Simulation summary

Q: What does r2SCAN give for an O atom (bonded to 3 In and 1 Zn; 3.64 Å from the defect) at an O vacancy (charge +2; the missing O was bonded to 2 In and 1 Zn; nearest metals Zn at 2.0 Å, In at 2.3 Å, In at 2.6 Å, Ga at 3.2 Å and Zn at 3.3 Å) in amorphous mixed oxide of indium, gallium and zinc in the atomic proportions 3:1:2 (remark: such values missed their lab check; a learned potential made the glass)?
A: The quadrupole coupling C_Q of ¹⁷O is -1.96 MHz and the field-gradient asymmetry η is 0.42.

Task: estimate the HSE06 at r2SCAN's lattice result for a carbon–hafnium defect pair (C_Si–Hf_Si) in beta-Si3N4 (charge +1, C1 symmetry, local vibrational mode: the 2nd highest of 3).
Answer: harmonic wavenumber 1317 cm-1

Q: What does LDA on r2SCAN+rVV10 geometries give for a free-standing (001) film of 7 cation layers cut from rutile (P42/mnm) TiO2 (bare) (remark: not checked against measurements; these methods wrongly put other TiO2 phases below rutile)?
A: The energy relative to the bulk rutile (P42/mnm) phase is 681.2 meV per cation.

Task: estimate the PBEsol result for antisite mixing between the sublattices of cubic IrAl (No. 221) (long-range order parameter 0.75, where 1 is ordered and 0 random) (remark: a cell changed shape, which a film might not allow).
Answer: root-mean-square displacement of the atoms from their lattice sites 0.24 Å and largest principal strain against the perfect crystal at equal volume (in any cell, uncertain by up to 2 points) 6.6 %

Q: What does ωB97M-V//ωB97X-D3(BJ) give for the gas-phase dissociation 4-CF3C6H4NH2⁺ → C7H6F2N (SMILES Nc1ccc([C](F)F)cc1) + F⁺ (parent molecule: 4-(trifluoromethyl)aniline) (remark: not checked against measurements)?
A: The dissociation energy at 0 K is 14.54 eV.

Q: What does r2SCAN+rVV10 give for Hf0.5Zr0.5O2 with the monoclinic P21/c structure and 6.25% cationic substitution by Ti (clamped to the polar phase's (111) plane at -2% biaxial strain, in its own lowest orientation, one quasi-random Hf15Zr15Ti2O64 cell) (remark: the monoclinic phase is strongly distorted)?
A: The mean Bader charge of Ti is 2.36 e, the mean Bader charge of Hf is 2.72 e, the mean Bader charge of Zr is 2.69 e and the mean Bader charge of O is -1.34 e.

Q: What does transition-state theory with Eckart tunneling on r2SCAN-D4//ωB97X-D3(BJ) give for the gas-phase abstraction Ir(MeCp)(cod) + OH → Ir(cyclo[CH2CH2CHCHCH2CHCHCH])(MeCp) + H2O (cod: 1,5-cyclooctadiene) (remark: not checked against measurements; overstated, as the saddle lies below the reactants)?
A: The log10 of the rate constant in cm³ molecule⁻¹ s⁻¹ (100 °C, high-pressure limit) is -9.3, the log10 of the rate constant in cm³ molecule⁻¹ s⁻¹ (200 °C, high-pressure limit) is -9.3, the log10 of the rate constant in cm³ molecule⁻¹ s⁻¹ (300 °C, high-pressure limit) is -9.7 and the log10 of the rate constant in cm³ molecule⁻¹ s⁻¹ (400 °C, high-pressure limit) is -10.1.

Task: estimate the r2SCAN on r2SCAN+rVV10 geometries result for intact adsorbed SiH2I2 on clean NiAl(110) (coverage 1.08 per nm²) (remark: partly dissociated, with a bond stretched by over 18%).
Answer: work function with the adsorbate 4.25 eV

Task: estimate the r2SCAN+rVV10 result for antipolar orthorhombic ZrO2 (Pbca) with 3.12% of the cations replaced by Al and 1.56% of the anions by F (stress-free, one quasi-random Zr31AlO63F cell).
Answer: volume per cation site 33.49 Å³

Q: What does r2SCAN give for O interstitial in amorphous In-Ga-O (In:Ga = 1:2) (at a site where it rests at charge 0 as a peroxide ion, with O bonded to Ga at 1.93 Å, In at 2.58 Å, and O bonded to In at 2.09 Å, In at 2.22 Å) (remark: a learned potential made the glass; not checked against measurements, and a related check on crystals missed; one site in one model)?
A: The transition level above valence band (0/-2) is 0.84 eV.

Task: estimate the DD-r2SCAN result for a vacancy–chlorine defect pair (V_Si–Cl_i) in Si (in its lowest form at each charge) (remark: the spin is unsure).
Answer: relaxation volume (charge +1, Fermi level at the valence band top) 11.0 Å³, relaxation volume (charge +1, Fermi level at the conduction band bottom) 8.2 Å³, slope of the formation energy with tensile biaxial strain in the (001) plane (charge +1, Fermi level at the valence band top, minimum over orientations) -114 meV/%, slope of the formation energy with tensile biaxial strain in the (001) plane (charge +1, Fermi level at the valence band top, maximum over orientations) -29 meV/%, slope of the formation energy with tensile strain under uniaxial stress along [110] (charge +1, Fermi level at the valence band top, minimum over orientations) -53 meV/% and slope of the formation energy with tensile strain under uniaxial stress along [110] (charge +1, Fermi level at the valence band top, maximum over orientations) 12 meV/%

Task: estimate the r2SCAN+rVV10 result for an isolated slab with 5 metal-atom layers built from bulk P21/c Hf0.5Zr0.5O2 in the (111) orientation (Hf and Zr in alternate planes, at -3% biaxial strain, bare) (remark: not checked against measurements).
Answer: effective coordination number in cation layer 1 (counted from the face with the higher vacuum level) 5.5, effective coordination number in cation layer 2 (counted from the face with the higher vacuum level) 6.5, effective coordination number in cation layer 3 (counted from the face with the higher vacuum level) 6.5, effective coordination number in cation layer 4 (counted from the face with the higher vacuum level) 6.5 and effective coordination number in cation layer 5 (counted from the face with the higher vacuum level) 5.5

Task: estimate the HSE06 on r2SCAN+rVV10 geometries result for Sr in place of Hf at the 180° domain wall on (010) in polar orthorhombic (Pca21) HfO2 (with the tetragonal pattern kept and the polar layers in register, charge -2, defect at (0, 0, 0) of the non-polar parent's cell, one defect per 53 Å² of wall, wall moving with oxygen staying in its cation tetrahedron) (remark: not checked against measurements; the wall slides freely from some places; uncorrected for its images' field, which can attract the wall).
Answer: highest overall climb for the wall to pass the defect (easier direction) 0.437 eV and highest overall climb for the wall to pass the defect (harder direction) 0.440 eV

Task: estimate the HSE06 (partly with r2SCAN force constants) + T-matrix and Boltzmann transport result for a substitutional aluminum atom in cubic diamond (C) (charge -1, no free-carrier scattering) (remark: the same calculation in r2SCAN missed its lab check on dopants that give free carriers).
Answer: threshold defect concentration (lowering the lattice thermal conductivity at 300 K by 10%) 1.8e+18 cm⁻³ and threshold defect concentration (lowering the lattice thermal conductivity at 300 K by 50%) 3.1e+19 cm⁻³

Q: What does r2SCAN-D4//ωB97X-D3(BJ) give for the gas-phase dissociative ionization e⁻ + TeH(vinyl) → Te(vinyl)⁺ + H + 2 e⁻ (remark: not checked against measurements)?
A: The thermochemical threshold energy at 0 K is 10.77 eV.

Task: estimate the ωB97M-V/C-PCM//B3LYP-D4 result for the aqueous oxidation of the Si-C bond of Si(OH)3-CH2SiH3 (a cluster model of SiC or SiCO) by H2SO5 (3 further explicit waters, etchant at 1 mol/L, its parts already together, multistep oxidation) (remark: this method missed its lab check; probably too high, as this functional overestimates saddles with a long O-O bond).
Answer: Gibbs energy of the second transition state relative to the separated reactants (C-O forms, Si-C breaks, O-O breaks and H transfer, 25 °C) 147.9 kJ/mol

Task: estimate the PBEsol ΔSCF on r2SCAN+rVV10 geometries result for a surface O atom (bonded to 2 Zr, and to C of the adsorbate; 0.1 Å above the adsorbate-free surface's top heavy atom) beside intact adsorbed hexafluoroacetylacetone (enol) on clean monoclinic ZrO2(-111) surface (coverage 0.75 per nm²) (remark: its lab check passed, but had no case like this; at best metastable, as a reacted form is lower).
Answer: core-level O 1s binding energy (from the vacuum level of the adsorbate-free surface, calibrated to one measured line) 536.68 eV and core-level O 1s binding-energy shift (relative to the substrate's own line) 1.34 eV

Q: What does HSE06 on r2SCAN+rVV10 geometries give for Gd in place of Hf paired with a vacancy of O at the 180° domain wall on (010) in polar orthorhombic (Pca21) HfO2 (with the tetragonal pattern kept and the polar layers in register, charge +1, defect at (0, 0, 0) and (0.25, -0.25, -0.25) of the non-polar parent's cell, 3-fold O site, one defect per 53 Å² of wall, wall moving with oxygen staying in its cation tetrahedron) (remark: not checked against measurements)?
A: The barrier for the same area of wall without the defect is 0.254 eV.

Q: What does transition-state theory on RPBE with PBEsol's prefactor give for Rh/Rh(111), single adatom at a B-type step with alternating Rh and Al edge atoms (remark: the same calculation in r2SCAN+rVV10 missed its lab check on barriers; the adatom is metastable, as it's lower once it enters or rearranges the surface; the added element's arrangement is assumed)?
A: The rate per path of hopping on the terrace (25 °C) is 4.5e+09 s⁻¹, the rate per path of hopping on the terrace (100 °C) is 1.6e+10 s⁻¹ and the rate per path of hopping on the terrace (250 °C) is 6.4e+10 s⁻¹.

Task: estimate the rev-vdW-DF2 result for the sublimation Cu3(C5HF6N2)3(s) → Cu3(C5HF6N2)3(g) (C5HF6N2 has SMILES FC(F)(F)c1cc(C(F)(F)F)[n-]n1) (molecular crystal, space group P-1, 2 formula units per primitive cell) (remark: this method missed its lab check on differences between like compounds; probably too high, as the crystal has no thermal expansion or disorder; a very soft mode may overstate the entropy and pressure).
Answer: sublimation entropy at 298 K and 1 bar 289 J/(mol K)

Task: estimate the r2SCAN+rVV10 result for a wurtzite-phase Al0.67Sc0.33N(0001) layer between two platinum (111) contacts held at the same potential (8 cation planes thick, ordered alloy with zigzag chains of the rarer cation, fcc Pt strained to fit the film, abrupt single-domain model, with 2/3 N added for each outermost cation at its top interface, polarized away from the top interface, planes counted from the interface that the polarization points away from) (remark: not checked against measurements; an electrode reconstructed).
Answer: mean cation Bader charge in cation plane 7 2.23 e and mean cation Bader charge in cation plane 8 2.19 e

Q: What does HSE06 give for N on O's site with added F near the interface of amorphous Al2O3 on amorphous InGaZnO4 (6.5 Å into the amorphous InGaZnO4 from interface 1) (remark: one site in one model; its depth differs with its charge; this method missed its lab check)?
A: The isotropic N-14 hyperfine coupling of the atom with the most spin (charge state +3) is 44.3 MHz.

Q: What does HSE06 give for H_i near the Al2O3/GaN(0001) interface (3.7 Å into the amorphous Al2O3 from interface 1, the Ga face, (0001), of GaN against Al2O3, bonded to 1 O at charge +1, bonded to 2 Al at charge -1) (remark: one site in one model)?
A: The net spin moment (charge state 0) is 1 μB, the length of the H atom's shortest bond, to Al (charge state 0) is 1.934 Å, the intrinsic atomic orbital (IAO) charge of the H atom (charge state 0) is 0.01 e and the largest Hirshfeld spin of one atom, on H (charge state 0) is 0.30 μB.

Q: What does r2SCAN on r2SCAN+rVV10 geometries give for a surface Zn atom (bonded to 5 O; 1.3 Å below the adsorbate-free surface's top heavy atom) beside the adsorbed product of the step O-H* + O-GaMe2* → (O)2GaMe* + CH4 (earlier: GaMe3 binds at O-H and loses Me as CH4) on amorphous InGaZnO4 surface with OH at an areal density of 6.9 nm⁻² (coverage 0.86 per nm²) (remark: one small patch, and a learned potential made the glass; the surface is metastable, as it has a lower form; the product may have lower forms)?
A: The Bader charge of Zn (ground state) is 1.32 e and the Bader charge of Zn (with the core hole, counting its charge) is 1.92 e.